{"formula": "TiTaO4", "sg": "Cmm2", "xc": "r2SCAN+U", "average electron effective mass [m₀]": 2.30}
{"formula": "Mo3Al2GeSi3", "sg": "C2", "xc": "r²SCAN", "Mo-4d N(EF) per eV per Mo atom": 1.25, "Al-3p N(EF) per eV per Al atom": 0.13, "Ge-4s N(EF) per eV per Ge atom": 0.019, "Ge-4p N(EF) per eV per Ge atom": 0.13, "Si-3p N(EF) per eV per Si atom": 0.098}
{"formula": "Pd5AuAs", "sg": "P4/mmm", "xc": "r²SCAN", "cell volume per atom [Å³/atom]": 16.0}
{"formula": "RbCu2NiCl8", "sg": "P-3", "xc": "r2SCAN+U+rVV10", "Rb 4p orbital occupancy per atom": 6.0, "occupied Rb 4p band centre relative to EF [eV]": -8.59, "Cu 3d orbital occupancy per atom": 9.3, "occupied Cu 3d band centre relative to EF [eV]": -3.57, "Ni 3d orbital occupancy per atom": 8.3, "occupied Ni 3d band centre relative to EF [eV]": -3.30}
{"formula": "C12H19CuN5O2S", "sg": "P-1", "xc": "r2SCAN+rVV10", "Cu 3d orbital occupancy per atom": 9.3, "mean energy of the filled copper 3d states measured from the valence band edge [eV]": -3.02, "C 2p orbital occupancy per atom": 2.7, "mean energy of the filled carbon 2p states measured from the valence band edge [eV]": -5.84, "O 2p orbital occupancy per atom": 4.4, "mean energy of the filled oxygen 2p states measured from the valence band edge [eV]": -4.88}
{"formula": "Ca3SbN", "sg": "Pm-3m", "xc": "HSE", "calculated bandgap [eV]": 1.10}
{"formula": "AuGaGe", "sg": "P63mc", "xc": "r²SCAN", "bulk resistivity times mean free path along the axis where the product is largest [×10⁻¹⁶ Ω m²]": 32.9}
{"formula": "Rb3OBr", "sg": "Pnma", "xc": "r2SCAN+rVV10", "E(VB) − E(VB−1) [eV]": 0.00}
{"formula": "Ca2CoNi3As4", "sg": "P-4m2", "xc": "r²SCAN", "bare plasma frequency ωpl [eV]": 3.90, "root-mean-square Fermi velocity [×10⁵ m/s]": 4.69, "ρ·λ [×10⁻¹⁶ Ω m²]": 16.5, "lowest plasma frequency ωp [eV]": 2.87, "plasma frequency along the direction where it is highest [eV]": 4.32, "product of resistivity and electron mean free path along the most favourable axis [×10⁻¹⁶ Ω m²]": 13.3}
{"formula": "KSn2VCl8", "sg": "P-1", "xc": "r2SCAN+U+rVV10", "Vzz at the V nucleus [×10²¹ V/m²]": -6.32, "η of the EFG at V": 0.27, "absolute value of the nuclear quadrupole coupling constant of vanadium [MHz]": 7.95, "highest nuclear quadrupole resonance frequency of vanadium [MHz]": 1.69}
{"formula": "Sr2Cu2Zn3", "sg": "C2/m", "xc": "r²SCAN", "distance between the nearest copper and zinc atoms [angstrom]": 2.50, "distance between the nearest strontium and copper atoms [angstrom]": 3.05}
{"formula": "UTaB4", "sg": "P6/mmm", "xc": "r²SCAN", "C_abs/V of a small sphere in water (400–700 nm) [μm²/μm³]": 12, "C_abs/V of a small sphere in water (700–1350 nm) [μm²/μm³]": 4.1}
{"formula": "YRu2Al10", "sg": "Cmcm", "xc": "r²SCAN", "E_form [eV/atom]": -0.56}
{"formula": "Cs3AuSe2", "sg": "R-3c", "xc": "r2SCAN+rVV10", "second-order elastic constant C11 [GPa]": 22.8, "second-order elastic constant C12 [GPa]": 15.0, "second-order elastic constant C13 [GPa]": 13.3, "second-order elastic constant C33 [GPa]": 23.1, "second-order elastic constant C44 [GPa]": 4.4, "second-order elastic constant C14 [GPa]": 0.1}
{"formula": "Na4CdSi2Se6", "sg": "C2", "xc": "r²SCAN", "electron DOS mass mde [m₀]": 1.7, "effective conduction band density of states (300 K) [cm⁻³]": 5.6e+19, "energy difference between the first and second conduction bands [eV]": 0.60, "hole effective mass [m₀]": 2.2, "hole DOS mass mdh [m₀]": 3.2, "effective density of states in the valence band at room temperature [cm⁻³]": 1.5e+20}
{"formula": "VW5Ir6", "sg": "Immm", "xc": "r²SCAN", "bulk resistivity times mean free path along the axis where the product is largest [×10⁻¹⁶ Ω m²]": 10.4}
{"formula": "Y3AgAl2", "sg": "P4/mmm", "xc": "r²SCAN", "imaginary part of the interband dielectric function at 3 eV": 14, "imaginary part of the interband dielectric function at 5 eV": 4.7}
{"formula": "C30H22Fe2N4O4", "sg": "P-1", "xc": "r2SCAN+rVV10 shifted to the HSE06 gap", "energy at which direct absorption first reaches 1 per micrometre [eV]": 4.76, "calculated optical absorption onset relative to Eg [eV]": 0.02, "energy at which direct absorption first reaches 10 per micrometre [eV]": 5.91, "linear absorption coefficient (direct transitions, 589 nm) [per μm]": 0.00, "η_max of an ideal 0.5 μm thick solar cell (direct transitions only) [%]": 0.0}
{"formula": "Ba3SrNi", "sg": "Pm-3m", "xc": "r²SCAN", "shear modulus of elasticity [GPa]": 9.0, "Young's modulus (Y) [GPa]": 22.3, "ν": 0.24, "mass per unit volume [g/cm3]": 3.72, "modulus of hydrostatic compression [GPa]": 14.5, "universal elastic anisotropy (AU)": 0.06}
{"formula": "Y4PdPS2", "sg": "P2/m", "xc": "r²SCAN", "DOS at EF [per eV per atom]": 0.45}
{"formula": "Ge2SeS", "sg": "P21/m", "xc": "r2SCAN+rVV10", "shear modulus of elasticity [GPa]": 21.6, "Young's modulus (Y) [GPa]": 52.3, "ν": 0.21, "mass per unit volume [g/cm3]": 4.76, "modulus of hydrostatic compression [GPa]": 26.2, "universal elastic anisotropy (AU)": 1.5}
{"formula": "SrPtAuSn2", "sg": "P4/nmm", "xc": "r²SCAN", "imaginary part of the interband dielectric function at 0.5 eV": 48, "imaginary part of the interband dielectric function at 0.75 eV": 32, "imaginary part of the interband dielectric function at 1 eV": 22, "imaginary part of the interband dielectric function at 1.25 eV": 20, "imaginary part of the interband dielectric function at 1.5 eV": 20, "imaginary part of the interband dielectric function at 2 eV": 16}
{"formula": "Sr3YZn4", "sg": "P4/mmm", "xc": "r²SCAN", "mean Bader charge on strontium atoms [e]": 1.23, "mean Bader charge on yttrium atoms [e]": 1.47, "mean Bader charge on zinc atoms [e]": -1.29}
{"formula": "MgPtAuZn", "sg": "I-4m2", "xc": "r²SCAN", "second-order elastic constant C11 [GPa]": 160, "second-order elastic constant C12 [GPa]": 108, "second-order elastic constant C13 [GPa]": 130, "second-order elastic constant C33 [GPa]": 166, "second-order elastic constant C44 [GPa]": 67.1, "second-order elastic constant C66 [GPa]": 17.9}
{"formula": "Sr2MgAl2", "sg": "Immm", "xc": "r²SCAN", "mean Bader charge on strontium atoms [e]": 1.26, "mean Bader charge on magnesium atoms [e]": 1.02, "mean Bader charge on aluminum atoms [e]": -1.77}
{"formula": "RuRhPt2", "sg": "Cm", "xc": "r²SCAN", "bare plasma frequency ωpl [eV]": 6.34, "root-mean-square Fermi velocity [×10⁵ m/s]": 4.61, "ρ·λ [×10⁻¹⁶ Ω m²]": 6.03, "lowest plasma frequency ωp [eV]": 4.03, "plasma frequency along the direction where it is highest [eV]": 7.36, "product of resistivity and electron mean free path along the most favourable axis [×10⁻¹⁶ Ω m²]": 4.41}
{"formula": "Sm3Pt7Sb4", "sg": "C2/m", "xc": "r²SCAN", "bare plasma frequency ωpl [eV]": 3.14, "root-mean-square Fermi velocity [×10⁵ m/s]": 4.23, "ρ·λ [×10⁻¹⁶ Ω m²]": 22.6, "lowest plasma frequency ωp [eV]": 2.22, "plasma frequency along the direction where it is highest [eV]": 4.01, "product of resistivity and electron mean free path along the most favourable axis [×10⁻¹⁶ Ω m²]": 14.8}
{"formula": "Ba5Se4S", "sg": "Immm", "xc": "r2SCAN+rVV10", "linear pressure coefficient of Eg [meV/GPa]": -39.0, "calculated derivative of the band gap with respect to ln V [eV]": 1.63, "calculated rate of change of the minimum vertical gap with the natural logarithm of volume [eV]": 1.64, "modulus of hydrostatic compression [GPa]": 41.7}
{"formula": "AgAuZn6", "sg": "P-6m2", "xc": "r²SCAN", "remark": "metallic, and in good metals electrons carry most of the heat", "K/G": 2.61, "longitudinal sound velocity [km/s]": 4.13, "shear-wave speed cs [km/s]": 2.08, "mean sound speed [km/s]": 2.33, "T_Debye [K]": 282, "theoretical minimum κL [W/(m·K)]": 0.76}
{"formula": "Au14SbAs", "sg": "Amm2", "case": "Mössbauer signal from 121Sb nuclei", "xc": "r²SCAN", "δIS (Sb, rel. to InSb) [mm/s]": -3.80, "quadrupole coupling eQV_zz at the Sb site [mm/s]": 0.78, "Vzz at the Sb nucleus [×10²¹ V/m²]": -1.77, "η of the EFG at Sb": 0.13}
{"formula": "Tb2Ni3B6", "sg": "Cmmm", "xc": "r²SCAN", "bulk resistivity times mean free path along the axis where the product is largest [×10⁻¹⁶ Ω m²]": 25.4, "current spin polarization [%]": 9}
{"formula": "Ca2FeRuB2", "sg": "P-4m2", "xc": "r2SCAN+rVV10", "second-order elastic constant C11 [GPa]": 129, "second-order elastic constant C12 [GPa]": 21.0, "second-order elastic constant C13 [GPa]": 14.6, "second-order elastic constant C33 [GPa]": 69.2, "second-order elastic constant C44 [GPa]": 20.4, "second-order elastic constant C66 [GPa]": 70.5}